* MgZn2BaSi2O8 (P-3): PBEsol theoretical smallest direct gap 3.750 eV
* TlRb2NaF6 (R-3), (0001) in-plane biaxial strain of -2.25%: TM theoretical smallest direct gap 3.892 eV